Simulation summary

r²SCAN predicts that Co₄Cr₂O₉ [Pbcn] has a modulus of elasticity in shear of 153 GPa and a Young's modulus (Y) of 386 GPa.
r²SCAN gives Zn₂VN₃ [Imm2] a modulus of elasticity in shear of 69 GPa and a Young's modulus (Y) of 182 GPa.
r²SCAN predicts that Sc₂In₂Te₃Se [R3̄m] has a modulus of elasticity in shear of 23 GPa and a Young's modulus (Y) of 57 GPa.
r²SCAN predicts that WC-type TaN has a modulus of elasticity in shear of 258 GPa and a Young's modulus (Y) of 624 GPa. Experiment gives TaN (ε, P-62m) a Young's modulus of 575.65 GPa (293 K).